Calculated properties

compound; case; theory; remark; result
defective anatase TiO2 (16 f.u. cell, 4 Ti → V, 1 Ti vacancy); relaxed to zero stress, lowest-energy configuration sampled, SG C2, axes as in ideal anatase, a ≤ b; r2SCAN+rVV10; not checked against measurements; "unit-cell edge length a 3.768 Å; lattice constant b 3.768 Å; unit-cell edge length c 9.365 Å; cell volume divided by the number of formula units 33.24 Å³; largest departure of a unit-cell angle from 90° 0.4 °"
zincblende Zn0.67Mg0.33O with 8.33% Al and 4.17% charge-compensating vacancies on the cation sublattice; cell and ions relaxed to zero stress, single Zn26Mg16Al4O48 SQS cell; DFT-PBEsol; not checked against measurements; unit-cell edge length a 4.535 Å
Li/Ga co-doped rocksalt ZnO with 25% Li and 25% Ga on the cation sites; cell and ions relaxed to zero stress, single Zn24Li12Ga12O48 SQS cell; DFT-r2SCAN; not checked against measurements; unit-cell edge length a 4.207 Å
layered hexagonal (held flat) Al0.75Sc0.25N with Ca on 4.17% of the cation sites and Hf on 4.17% of the cation sites; stress-free, one quasi-random Al32Sc12Hf2Ca2N48 cell; r2SCAN+rVV10; not checked against measurements; "unit-cell edge length a 3.443 Å; cell parameter c 4.306 Å"
Li/Ti co-doped rocksalt AlN with 2.08% Li and 4.17% Ti on the cation sites; cell and ions relaxed to zero stress, single Al45Ti2LiN48 SQS cell; DFT-r2SCAN; not checked against measurements; unit-cell edge length a 4.053 Å
zincblende Zn0.67Mg0.33O with 8.33% Sc and 4.17% charge-compensating vacancies on the cation sublattice; cell and ions relaxed to zero stress, single Zn26Mg16Sc4O48 SQS cell; r2SCAN+rVV10; not checked against measurements; unit-cell edge length a 4.571 Å
perovskite cell of 8 SrHfO3 units with co-substitution of 1 Sr by Na and 1 O by F; lowest-energy configuration found, zero stress, space group Pm, pseudocubic axes with a ≤ b ≤ c; r2SCAN+rVV10; not checked against measurements; "unit-cell edge length a 4.063 Å; lattice constant b 4.073 Å; unit-cell edge length c 4.074 Å; cell volume divided by the number of formula units 67.41 Å³; average cation–anion–cation bond angle between linked octahedra 157.1 °; largest departure of a unit-cell angle from 90° 0.3 °"
perovskite-type CaTiO3 incorporating 1 Sc on the Ti sublattice and 1 H in the interstices per 8 formula units; lowest-energy config. found, stress = 0, SG P1, pseudocubic a ≤ b ≤ c; r2SCAN+rVV10; not checked against measurements; "unit-cell edge length a 3.811 Å; lattice constant b 3.837 Å; unit-cell edge length c 3.872 Å; cell volume divided by the number of formula units 56.60 Å³; average cation–anion–cation bond angle between linked octahedra 152.1 °; largest departure of a unit-cell angle from 90° 1.3 °"
layered hexagonal GaN co-doped with 4.17 cat% Li and 4.17 cat% P, held flat; cell and ions relaxed to zero stress, single Ga44Li2P2N48 SQS cell; DFT (LDA); not checked against measurements; "unit-cell edge length a 3.262 Å; cell parameter c 4.653 Å"
polar orthorhombic Hf0.25Zr0.75O2 (space group 29) with cation-site La at 6.25% and compensating O vacancies on 1.56% of the O sublattice; cell and ions relaxed to zero stress, single Zr23Hf7La2O63 SQS cell; DFT-HSE06; not checked against measurements; "unit-cell edge length a 5.295 Å; b 5.079 Å; cell parameter c 5.123 Å"
zinc-blende-type GaN alloyed with Sr and Ti at cation fractions of 16.7% and 16.7%, respectively; cell and ions relaxed to zero stress, single Ga32Sr8Ti8N48 SQS cell; r2SCAN+rVV10; not checked against measurements; unit-cell edge length a 4.671 Å
polar orthorhombic (Pca21) Hf0.5Zr0.5O2 with Ba on 3.12% of the cation sites and Ta on 6.25% of the cation sites; stress-free, one quasi-random Zr15Hf14Ta2BaO64 cell; DFT-HSE06; not checked against measurements; "unit-cell edge length a 5.278 Å; b 5.063 Å; cell parameter c 5.093 Å"